At the r²SCAN level, a Ga atom (bonded to 4 O; 3.03 Å from the defect) at an O vacancy holding two H (charge 0; as two H on metals; the missing O was bonded to 2 In and 1 Ga; nearest metals Ga at 1.8 Å, In at 2.3 Å, In at 2.4 Å, Ga at 3.2 Å and Ga at 3.4 Å) in reduced-density amorphous InGaZnO4 (ρ = 5.24 g cm⁻³) (remark: such values missed their lab check; a learned potential made the glass) shows a quadrupole coupling C_Q of ⁷¹Ga of -17.7 MHz and a field-gradient asymmetry η of 0.27.